| Formula | Symmetry | System | Functional | Remark | Highest zone-center phonon frequency [cm-1] |
|---|---|---|---|---|---|
| BaCu2SiSe2Te2 | C2 | - | PET-OMat-S (machine-learned potential) | without LO-TO splitting | 387 |
| chalcopyrite AgTlSe2 | I-42d | - | WC | without LO-TO splitting | 182 |
| ordered Ga₀.₅Al₀.₅BN₂ | R3m, no. 160 | (0001) biaxial strain, ε = +1% | DFT (PBEsol) | without LO-TO splitting | 1141 |
| CuAl2-type NiZr₂ | - | - | PET-OMat-S (machine-learned potential) | without LO-TO splitting | 205 |
| ordered TaNbGe₀.₅Si₀.₅ | P4mm, no. 99 | constrained to the Ta₂Zr₂GeSi lattice | DFT (PBEsol) | without LO-TO splitting | 352 |
| Hf₂GeN | P6₃/mmc, no. 194 | - | DFT (r2SCAN) | without LO-TO splitting | 526 |
| AuCaBaSb | F4̄3m, no. 216 | - | DFT (PBEsol) | without LO-TO splitting | 132 |
| Pb₇S₅Se₂ | R3̄m, no. 166 | - | DFT (r2SCAN) | without LO-TO splitting | 232 |